## Σ5(310) molybdenum grain boundary with C segregated to interstitial positions 1 and 2 as well as the small-volume substitutional site
PET-MAD (a learned potential) results
average segregation energy per defect: -1.12 eV
excess volume V_ex: 1.29 Å

## Σ9(221) grain boundary in Cu with O in hole 1 and O in hole 2 and S for its tight atom
PET-MAD (a learned potential) results
average segregation energy per defect: -0.436 eV
grain-boundary energy γ_GB: -0.218 J/m2
excess volume V_ex: 1.88 Å

## Cu Σ7(111) twist grain boundary with P substituted at the tight site
r2SCAN (our DFT code, relaxing) results
average segregation energy per defect: -0.234 eV
grain-boundary energy γ_GB: 0.318 J/m2
excess volume V_ex: 0.421 Å

## Σ7(123) molybdenum grain boundary containing an interstitial sulfur impurity at site 1
DFT (r2SCAN) results
average segregation energy per defect: -2.78 eV
grain-boundary energy γ_GB: -0.372 J/m2
excess volume V_ex: 0.745 Å
specific resistance: 1.012 fΩ m²

## Ru grain boundary on (10-11) with interstitial hole 1 occupied by O
PET-MAD (a learned potential) results
average segregation energy per defect: -1.12 eV
excess volume V_ex: 0.573 Å

## a Σ3(111) grain boundary in Cu with its roomy atom taken out and S for its tight atom, in a 4-fold cell
PET-MAD (a learned potential) results
average segregation energy per defect: -0.0975 eV
excess volume V_ex: 1.02 Å

## 2-fold supercell of the Σ13(510) CSL boundary in Mo decorated interstitially with S in void 1 and O in void 2
DFT (r2SCAN) results
average segregation energy per defect: -2.83 eV
grain-boundary energy γ_GB: 0.167 J/m2
excess volume V_ex: 0.560 Å
specific resistance: 0.9481 fΩ m²

## Σ3(112) grain boundary in Mo with C in hole 1 and S in hole 2 and C in hole 3, in a 3-fold cell
PET-MAD (a learned potential) results
average segregation energy per defect: -0.126 eV
grain-boundary energy γ_GB: 0.419 J/m2
excess volume V_ex: 0.797 Å

## Σ13(320) rhodium grain boundary with Si and S substituted at the spacious and compressed sites respectively and an additional S atom in interstitial void 1
PET-MAD (a learned potential, grain ang: 15, relaxed ang: 11) results
average segregation energy per defect: -1.33 eV
grain-boundary energy γ_GB: -1.03 J/m2
excess volume V_ex: 1.97 Å

## Σ13(134) GB in Mo with O_i (site 3) + C_Mo (roomy site) + vacancy (tight site)
DFT (r2SCAN) results
average segregation energy per defect: -1.21 eV
grain-boundary energy γ_GB: 1.58 J/m2
excess volume V_ex: 1.55 Å
specific resistance: 1.299 fΩ m²

## 8-fold supercell of the (10-11) grain boundary in ruthenium containing a monovacancy at the compressed site
PET-MAD (a learned potential) results
average segregation energy per defect: -0.443 eV
grain-boundary energy γ_GB: 0.674 J/m2
excess volume V_ex: 0.147 Å

## Σ3(111) GB in Rh with Cl and F co-segregated to the large- and small-volume substitutional sites, respectively, in a 3-fold supercell
PET-MAD (a learned potential) results
average segregation energy per defect: -0.667 eV
grain-boundary energy γ_GB: -1.11 J/m2
excess volume V_ex: 1.72 Å

## form II of the copper Σ = 19 (331) grain boundary with oxygen occupying interstice 1
DFT (r2SCAN) results
average segregation energy per defect: -0.877 eV
grain-boundary energy γ_GB: 0.617 J/m2
excess volume V_ex: 0.394 Å
specific resistance: 0.5587 fΩ m²

## (10-13) grain boundary in Ru with C in hole 1 and S in hole 2 and S for its roomy atom, in a 2-fold cell
PET-MAD (a learned potential) results
average segregation energy per defect: -0.501 eV
excess volume V_ex: 0.779 Å

## Σ11(113) CSL boundary in Co with N occupying interstice 1 in a 2-fold enlarged cell
PET-OMATPES (a learned potential) results
average segregation energy per defect: -0.587 eV
grain-boundary energy γ_GB: 0.134 J/m2
excess volume V_ex: 0.245 Å

## Σ27(552) grain boundary in Mo with O in hole 2 and its roomy atom taken out and its tight atom taken out
PET-MAD (a learned potential) results
average segregation energy per defect: -1.39 eV
excess volume V_ex: 0.776 Å

## Ru (11-23) grain boundary (structure 2) with S at interstitial site 1
PET-MAD (a learned potential, grain ang: 18, relaxed ang: 13) results
average segregation energy per defect: -2.26 eV
excess volume V_ex: 0.569 Å

## Ru (11-21) grain boundary with F at interstitial site 1 and C at interstitial site 3
PET-MAD (a learned potential) results
average segregation energy per defect: -0.526 eV
excess volume V_ex: 0.963 Å

## a (10-12) grain boundary in Ru with C in hole 2 and C for its tight atom
PET-MAD (a learned potential) results
average segregation energy per defect: -0.457 eV
grain-boundary energy γ_GB: -0.114 J/m2
excess volume V_ex: 0.793 Å

## Σ13(320) grain boundary in Mo, second form, with C in hole 1 and C in hole 2 and H in hole 3
LDA (Quantum ESPRESSO, on a learned potential's structure) results
average segregation energy per defect: -1.73 eV
grain-boundary energy γ_GB: -0.243 J/m2

## Cu Σ9(114) GB with C substituted at the compressed site
PET-MAD (a learned potential) results
average segregation energy per defect: 0.267 eV
excess volume V_ex: 0.437 Å

## Σ3(110) twist grain boundary in Mo with vacancies at both the loose site and the tight site
PET-MAD (a learned potential) results
average segregation energy per defect: -0.843 eV
excess volume V_ex: 0.308 Å

## Co Σ9(221) GB with interstitial S at site 1
PET-OMATPES (a learned potential) results
average segregation energy per defect: -0.911 eV
grain-boundary energy γ_GB: 0.548 J/m2
excess volume V_ex: 0.653 Å

## Σ9(221) Rh GB interstitially co-doped with Cl (position 1) and Si (position 2)
DFT (r2SCAN) results
average segregation energy per defect: -1.39 eV
excess volume V_ex: 1.40 Å
specific resistance: 0.774 fΩ m²